First-principles data

r²SCAN+rVV10 predicts that the YSi(010)/CrSi2(10-10) interface has a shortest distance across the interface of 2.39 Å. r²SCAN+rVV10 predicts that CuZn(110) on a B-terminated TaB2(0001) substrate has an ideal work of separation (W_sep) of 2.58 J/m2, an interfacial work of adhesion (bounded above by 2γ of the metal) of 2.58 J/m2, a contact angle of 53 ° and an interface distance d_int of 1.92 Å. r²SCAN+rVV10 predicts that the YScO3(100)/Mo(110) interface (remark: this method missed its lab check) has an out-of-plane static dielectric constant of the film material (bulk value) of 20.6 and a high-frequency relative permittivity ε_∞ of the film's bulk crystal along the interface normal of 4.44. r²SCAN with HSE06 band edges predicts that a film of MgGa2 on 4H-SiC(000-1) (remark: this method failed its lab check) has an n-type Schottky barrier height of 2.43 eV and a p-type Schottky barrier height of 0.71 eV. r²SCAN+rVV10 with HSE06 band edges gives F-43m GaP(110) on I-42d CuGaSe2(110) a valence-band edge of GaP above that of CuGaSe2 of -0.19 eV and a conduction-band edge of GaP above that of CuGaSe2 of 0.65 eV. r²SCAN+rVV10 gives the LaMg2(111)/Nb3Au(111) interface a separation work of 2.71 J/m2, a shortest distance across the interface of 2.88 Å and a contact potential difference (CPD) of -0.85 eV. r²SCAN with HSE06 band edges predicts that a CoMg gate electrode on a-HfO2 (remark: a learned potential made the glass; doubtful) has a p-type Schottky barrier height of 4.647 eV. r²SCAN+rVV10 with HSE06 band edges gives BeAl2O4(010) on SrCaSi(100) a valence-band edge of BeAl2O4 above that of SrCaSi of -5.24 eV and a conduction-band edge of BeAl2O4 above that of SrCaSi of 2.33 eV. DFT (r2SCAN) gives P in place of Si at the interface of PtSi(110) on Si(111) (0.65×10¹⁴ per cm²) (remark: the Fermi level reaches a band edge; an idealized interface; this method failed its lab check) an electron Schottky barrier height shift, doped minus undoped of -0.21 eV. r²SCAN+rVV10 predicts that La(001) on a TiN(110) substrate has an ideal work of separation (W_sep) of 2.99 J/m2, an interfacial work of adhesion (bounded above by 2γ of the metal) of 1.68 J/m2, a contact angle of 0 ° and an interface distance d_int of 2.02 Å. DFT (r2SCAN) gives the a-MgSiO3/4H-SiC interface (remark: a learned potential made the glass) a density of the dielectric of 2.592 g/cm3 and an ε_inf (insulator) of 2.401. r²SCAN with hybrid band edges gives the a-Ta0.9Hf0.1O2.45/Ge interface (remark: a learned potential made the glass; this method failed its lab check) a conduction band discontinuity (Ta0.9Hf0.1O2.45 relative to Ge) of 1.571 eV and a valence band discontinuity (hole barrier) of 3.436 eV.